First-principles data

compound & system & theory & remark & result \\
\hline
PH3 on pristine freestanding graphene & coverage 0.77 per nm², intact & rev-vdW-DF2//r²SCAN+rVV10 & not checked against measurements & Ead (negative values indicate attraction to the surface) -0.19 eV \\
Ru(C2H5)Cp(CO)2 adsorbed on Ru(0001) precovered with 5.0 O per nm² & 1.59 nm² cell & optB88-vdW//rev-vdW-DF2 & the same calculation in rev-vdW-DF2 missed its lab check on clean surfaces & adsorption energy, with more negative values meaning stronger binding -2.10 eV; change in E_ads with respect to the pristine surface (positive = less strongly bound) 0.55 eV \\
CO adsorbed on the clean β-Ga2O3(010) surface & coverage 0.73 per nm², intact & ωB97M-V//r²SCAN+rVV10 & the surface is metastable, as it has a lower form; a bond of the surface opens & Ead (negative values indicate attraction to the surface) -1.20 eV \\
XeF2 on hydroxylated wurtzite ZnO (10-10) with 3.0 on-top OH, 3.0 bridging OH and 3.0 co-adsorbed H2O molecules per nm² & coverage 0.75 per nm², intact & r²SCAN+rVV10 & not checked against measurements; at best metastable, as a reacted form is lower in r2SCAN+rVV10 & Ead (negative values indicate attraction to the surface) -0.50 eV \\
adsorbed VOCl3 on alpha-cristobalite SiO2(101), 4.9 single SiOH/nm² & coverage 0.61 per nm², intact & rev-vdW-DF2//r²SCAN+rVV10 & the same calculation in r2SCAN+rVV10 missed its lab check & Ead (negative values indicate attraction to the surface) -0.37 eV \\
CH3OH adsorbed on the (111) facet of CoSi2 with Si as the terminating layer & - & r²SCAN+rVV10//rev-vdW-DF2 & the same calculation in rev-vdW-DF2 missed its lab check & adsorption energy, with more negative values meaning stronger binding -0.70 eV; energy of formation from CH4(g), H2O(g) and H2(g) 0.58 eV \\
Si(nPr)Cl3 adsorbed on hydroxylated monoclinic HfO2(-111), with 2.3 terminal OH and 2.3 bridging OH per nm² & coverage 0.76 per nm², intact & r²SCAN+rVV10 & not checked against measurements; at best metastable, as a reacted form is lower in r2SCAN+rVV10 & Ead (negative values indicate attraction to the surface) -1.42 eV \\
acetylacetone (enol) adsorbed on amorphous Al2O3 with 7.2 OH per nm² & coverage 0.90 per nm², intact & HSE06-D3//r²SCAN+rVV10 & not checked against measurements; one small patch, and a learned potential made the glass; the surface is metastable, as it has a lower form & Ead (negative values indicate attraction to the surface) -1.40 eV \\
Si(nPr)Cl3 adsorbed on bare Co(0001) & coverage 1.19 per nm², intact & vdW-DF2 & the same calculation in r2SCAN+rVV10 missed its lab check; at best metastable, as a reacted form is lower in r2SCAN+rVV10 & Ead (negative values indicate attraction to the surface) -0.56 eV \\
MoO2I2 on Si-terminated tetragonal MoSi2(112) & - & rev-vdW-DF2 & this method missed its lab check; the surface itself rearranges; some starts fell apart, so it may be short-lived & adsorption energy, with more negative values meaning stronger binding -3.28 eV; reaction energy to form it from solid molybdenum and gaseous HI, H2O and H2 -3.86 eV \\
BCl3 adsorbed on germanium (100)-(2×1) terminated with one Cl per dimer atom & coverage 0.78 per nm², intact & RPBE-D3//r²SCAN+rVV10 & not checked against measurements & Ead (negative values indicate attraction to the surface) -0.21 eV \\
MeOH adsorbed on Si(100)-(2×1), with one H on each dimer atom & coverage 0.85 per nm², intact & RPA@PBEsol//r²SCAN+rVV10 & not checked against measurements & Ead (negative values indicate attraction to the surface) -0.20 eV \\